DFT results

[PBEsol] Mg6YAg4 (P-6m2), Li substituting for Mg (4-fold site), 1 in 18: energy of substitution = 0.07 eV
[MACE-MPA-0 (machine-learned potential)] wurtzite CdTe, Co replacing Cd, 1 in 18: energy of substitution = 1.91 eV
[r²SCAN+rVV10] Ti₄CoCu₃ (#99), Mo replacing Ti (site 1 of 3), 1 in 16: energy of substitution = 0.21 eV
[MS1] YCuSi (P4/nmm), Pb substituting for Si, 1 in 8 (remark: doubtful: it includes the strain energy of another functional's geometry): energy of substitution = 0.56 eV
[HSE06] La₂Au₃AgAl₄ (#21), Pb replacing Al (site 2 of 3), 1 in 12: energy of substitution = 1.03 eV
[r²SCAN+D3(BJ)+SOC] Cu₄In₃AlSe₈ (#1), Sn replacing In (site 3 of 3), 1 in 6 (remark: doubtful: it includes the strain energy of another functional's geometry): energy of substitution = 1.41 eV
[r²SCAN] L12 FePd₃ (#221), vanadium replacing Fe, 1 in 8: energy of substitution = -0.47 eV
[PBEsol] Nb₄IrPd₃Si₄ (#6), Al replacing Si (site 4 of 4), 1 in 8: energy of substitution = 0.85 eV
[MACE-MPA-0 (machine-learned potential)] HfTi₄NbN₆ (#123), Mn replacing Ti (site 2 of 2), 1 in 16: energy of substitution = 3.29 eV
[HSE06] CoPtGe₂ (#11), Fe replacing Co, 1 in 8: energy of substitution = 1.22 eV
[mBEEF] Cs₂NaLi₃As₂ (#6), Sr replacing Na, 1 in 4 (remark: doubtful: it includes the strain energy of another functional's geometry): energy of substitution = 0.21 eV
[r²SCAN+D3(BJ)-ATM] Hf₃TiSe₄Te₄ (#156), Sc replacing Hf (next to 3 Se and 3 Te), 1 in 9: energy of substitution = -0.51 eV
[rVV10] In₃Te₄ (#166), Sn replacing In (site 1 of 2), 1 in 12 (remark: doubtful): energy of substitution = 0.08 eV
[HSE06] Sr₂Au₃Ga (#25), Si replacing Ga, 1 in 4: energy of substitution = 0.18 eV
[r²SCAN] B2 NiAl, Be replacing Ni, 1 in 16 (remark: doubtful): energy of substitution = 1.39 eV
[PET-OMat-S (machine-learned potential)] MnNi₃Zn₂ (#123), In replacing Zn, 1 in 8: energy of substitution = 0.50 eV
[PET-OMat-S (machine-learned potential)] In₂Al₂PSb₃ (#6), Sn replacing Sb (site 1 of 3), 1 in 12: energy of substitution = 0.65 eV
[PBEsol] In₂Ga₃As₃Sb₂ (#8), Ge replacing As (site 1 of 3), 1 in 9 (remark: doubtful): energy of substitution = 0.73 eV
[r²SCAN] CuIn2AsS2 (I-4m2), Se substituting for S, 1 in 10: energy of substitution = 0.14 eV
[r²SCAN] CeCu₂In (#225), Au replacing Cu, 1 in 16 (remark: doubtful: it includes the strain energy of another functional's geometry): energy of substitution = -0.72 eV
[PBEsol] α-Ga₂O₃ (#167), Zn replacing Ga, 1 in 16: energy of substitution = 3.05 eV
[r²SCAN] IrRh₇ (#225), Ni replacing Ir, 1 in 4: energy of substitution = 0.16 eV
[rVV10] Rh₂Ni₂AsP (#99), Pt replacing Rh (next to 1 P), 1 in 8: energy of substitution = 0.74 eV
[PBEsol] Nb₇Ru₆B₈ (#175), P replacing B (6-fold site), 1 in 16: energy of substitution = -0.21 eV